- Cu3 Nb2 O8 [P-1], Ta-for-Cu substitution (site 1 of 2), 1 out of 6: PBEsol (remark: not the ground state) mean density of states in a window of roughly ±0.4 eV centred on EF 0.234 states/eV per atom, spin polarisation of the electronic states near the Fermi level -33.85 %, net μ_spin per cell 1.946 Bohr magnetons, largest single-site spin moment (m_max) 0.505 Bohr magnetons
- Al2 Np1 [Fd-3m]: TASK (remark: doubtful: the cells may be in different spin or electronic states, so their differences needn't come from the stated change) mean density of states in a window of roughly ±0.4 eV centred on EF 1.589 states/eV per atom, spin polarisation of the electronic states near the Fermi level 79.77 %, largest single-site spin moment (m_max) 4.228 Bohr magnetons [experimental value: ordered moment 1.6 μB (MgCu2 type, for Np)]
- hP12-WB2, Ir-for-W substitution, 1 out of 16: HSE06 mean density of states in a window of roughly ±0.4 eV centred on EF 0.216 states/eV per atom
- Y4Pd3Cu [Pmm2], Sr substituting for Y (next to 7 Pd), 1 in 16: HSE06 mean density of states in a window of roughly ±0.4 eV centred on EF 0.544 states/eV per atom